First-principles data

According to optB88-vdW//r²SCAN+rVV10, tetrakis(dimethylamido)hafnium adsorbed on a full inhibitor layer of butanal (bound by butanal → C4H7O* + ½ H2; 6.1 per nm²) on bare Co(0001) (1.47 nm² cell) (remark: not checked against measurements) has a molecular adsorption energy (negative if bound) of -0.78 eV.
According to optB88-vdW//r²SCAN+rVV10, tetrakis(dimethylamido)hafnium adsorbed on a full inhibitor layer of benzoic acid (bound by PhCOOH + OH* → C7H5O2* + H2O; 5.0 per nm²), less one molecule per cell, on a-HfO2 with an OH site density of 6.7 sites/nm² (1.19 nm² supercell) (remark: not checked against measurements; one patch of a glass that a learned potential made) has a molecular adsorption energy (negative if bound) of -0.99 eV.
According to optB88-vdW//r²SCAN+rVV10, (cyclopentadienyl)tris(dimethylamido)zirconium adsorbed on a full inhibitor layer of butanethiol (bound by BuSH → C4H9S* + ½ H2; 6.1 per nm²), less one molecule per cell, on clean tungsten (110) surface (1.48 nm² supercell) (remark: not checked against measurements; the reference layer relaxed to a lower form) has a molecular adsorption energy (negative if bound) of -0.84 eV.
At the r²SCAN+rVV10 level, dicarbonyl(methylcyclopentadienyl)(nitrosyl)molybdenum adsorbed on a full inhibitor layer of (dimethylamino)trimethylsilane (bound by SiMe3(NMe2) + H* → SiC3H9* + C2H7N; 2.8 per nm²) on amorphous SiO2 with 4.1 OH per nm² (1.45 nm² cell) (remark: not checked against measurements; one patch of a glass that a learned potential made; the slab has a lower form) shows a molecular adsorption energy (negative if bound) of -0.57 eV.
At the optB88-vdW//r²SCAN+rVV10 level, RuO4 adsorbed on a full inhibitor layer of octylphosphonic acid (bound by OctPO3H2 → PC8H18O3* + ½ H2; 5.0 per nm²), less one molecule per cell, on bare (100) face of TiN (1.78 nm² supercell) (remark: not checked against measurements; its electronic state is in doubt) shows a molecular adsorption energy (negative if bound) of -4.45 eV.
According to optB88-vdW//r²SCAN+rVV10, bis(ethylcyclopentadienyl)ruthenium adsorbed on a full inhibitor layer of benzoic acid (bound by PhCOOH → C7H5O2* + ½ H2; 1.9 per nm²) on clean ruthenium (0001) surface (1.57 nm² supercell) (remark: not checked against measurements) has a molecular adsorption energy (negative if bound) of -1.12 eV.
At the rev-vdW-DF2//r²SCAN+rVV10 level, tricarbonyl(trimethylenemethane)ruthenium adsorbed on clean copper (111) surface (0.88 nm² supercell) (remark: this method missed its lab check on desorption; a lower, reacted state exists) shows a molecular adsorption energy (negative if bound) of -0.19 eV.
According to optB88-vdW//r²SCAN+rVV10, MoO2Cl2 adsorbed on a full inhibitor layer of pinacolborane (bound by HBpin → BC6H12O2* + ½ H2; 2.6 per nm²) on clean molybdenum (110) surface (1.54 nm² supercell) (remark: not checked against measurements; its electronic state is in doubt; the adsorbed precursor is ionized, so this holds only at about one per cell) has a molecular adsorption energy (negative if bound) of -1.12 eV.